Calculated properties

Formula & Symmetry & System & Method & Remark & Result \\
\hline
chalcopyrite MgSiP2 & - & Fe-for-Si substitution, 1 out of 10 & hybrid DFT (HSE06) & - & lattice constant a 5.702 Å; lattice constant c 10.19 Å; mean distance from the doped site to its 4 nearest neighbours 2.167 Å; change in volume per atom -0.482 % \\
MgMo3S4 & P-1 & Se substituting for S (site 3 of 4), 1 in 16 & DFT (r2SCAN) & - & lattice constant a 6.582 Å; lattice constant b 6.631 Å; lattice constant c 6.729 Å; mean distance from the doped site to its 6 nearest neighbours 2.724 Å; change in volume per atom 0.804 % \\
triclinic HgGaAlS3Se & P1 & neutral H interstitial, 35-atom simulation cell, with respect to the elemental phases & hybrid DFT (HSE06) & doubtful: it includes the strain energy of another functional's geometry & formation energy 1.78 eV \\
Cs2LuAgCl6 & Fm-3m & neutral Cs vacancy, 40-atom cell & DFT (PBEsol) & - & net spin moment of the cell 1 μB; largest spin moment on one atom 0.109 μB \\
tetragonal ordered SrPd2As1.5Sb0.5 & P-4m2 & neutral Sr monovacancy, supercell of 30 atoms & mBEEF & - & density of states within about 0.4 eV of the Fermi level 0.503 states/eV per atom \\
rhombohedral V8W5 & R-3m & neutral vanadium monovacancy (14-fold site), supercell of 52 atoms & hybrid DFT (HSE06) & - & density of states within about 0.4 eV of the Fermi level 0.530 states/eV per atom \\
M-type GdTaO4 & - & P-for-O substitution (3-fold site), 1 out of 16 & MACE-MPA-0 (machine-learned potential) & - & substitution energy 7.01 eV \\
ScNiAl2 & Cmcm & (001) surface, 16.6 Å film & DFT (PBEsol) & - & work function 4.04 eV \\